DFT results

Sn2Cu3Mn3 (P4mm)
functional: LDA (VWN)
total magnetic moment per atom: 0.9 Bohr magnetons per atom

Sr2NaSiBr (P4mm)
functional: PET-MAD-S 1.6 (machine-learned potential)
wavenumber of the lowest-lying optical phonon at the Brillouin zone centre (negative if imaginary): 46.46 cm-1

InGa3O6 (Cm)
functional: PBEsol
ΔH_f: -1.9 eV atom⁻¹

Al2Ga2BP5 (R3m), -4.5% [11-20] uniaxial strain
functional: GFN1-xTB (tight binding)
strain energy E_s: 13.06 meV/atom
longitudinal stress in uniaxial tension (+) or compression (−): -4.404 GPa

YReFe2Si2 (Cmmm)
functional: WC
total magnetic moment per atom: 0.6 Bohr magnetons per atom

Ti2BiNaO6 (P4/mmm)
functional: PBE
remark: doubtful
hole effective mass (harmonic mean over directions): 1.520 m_0

PbSrTiSnO6 (P4/mmm), on the lattice of PbSrZrSnO6
functional: vdW-DF-C09
average electron effective mass: 0.28 m_0

ZnSnO2 (P4mm), at 4.5 GPa
functional: r²SCAN+rVV10
average electron effective mass: 0.41 m_0

NbSiC2 (P3m1)
functional: MACE-MPA-0 (machine-learned potential)
ΔH_f: 0.0 eV atom⁻¹

PbFI, sheet, +0.75% biaxial strain in its plane
functional: vdW-DF-cx
ionization potential (IP): 6.5 eV

CdSnSb2 (I-42d), -0.75% biaxial strain in the (001) plane
functional: r2SCAN
a-axis length: 6.521 Å
length of lattice vector c: 13.09 Å
density: 5.665 g/cm^3
mean nearest-neighbor separation: 2.823 Å
shortest Cd–X distance (X in the first shell): 2.819 Å
d_max from Cd to its first coordination shell: 2.819 Å

TiS (P63/mmc)
functional: PBEsol
mean density of states in a window of roughly ±0.2 eV centred on E_F: 0.618 states/eV per atom
mean Fermi velocity ⟨v_F⟩: 2.686 10⁵ m/s

ZnPbS2 (Cm)
functional: LDA
hole effective mass (harmonic mean over directions): 0.427 m_0

CaGe6N8 (Imm2)
functional: PBE
hole effective mass (harmonic mean over directions): 1.473 m_0

CaLaAuSi3 (Amm2)
functional: CHGNet 0.3.0 (machine-learned potential)
cell volume per atom: 22 Å³/atom

CdSnSe2Te (R3m)
functional: rVV10
cell volume per atom: 28 Å³/atom

BaPbTi2O6 (Amm2), -1.6% uniaxial strain along [001]
functional: PBEsol
cell volume per atom: 12 Å³/atom

phenacite-type Ge3N4, (0001) biaxial strain, ε = -0.75%
functional: HSE06@PBE
calculated band gap: 3.8 eV

HfZr (Cmmm)
functional: PBE
cell volume per atom: 23 Å³/atom

CdZnS2 (R3m)
functional: PET-OMat-S (machine-learned potential)
cell volume per atom: 23 Å³/atom

ordered Mg0.5Zn0.5Se0.5Te0.5 (Pmm2), (001) biaxial strain, ε = +0.5%
functional: PET-OMat-S (machine-learned potential)
strain energy E_s: 0.235 meV/atom
direction-averaged in-plane stress σ_ip (positive for tension): 0.262 GPa

Ni3Si (Pm-3m)
functional: AM05
remark: without LO-TO splitting
top zone-centre optical mode: 328 cm-1

ordered IrPdGe0.25Si1.75 (Pm)
functional: SCAN
mean density of states in a window of roughly ±0.4 eV centred on E_F: 0.215 states/eV per atom

SnCuBaO4 (I4mm)
functional: PBE+D3(BJ)
remark: doubtful
mean density of states in a window of roughly ±0.2 eV centred on E_F: 0.143 states/eV per atom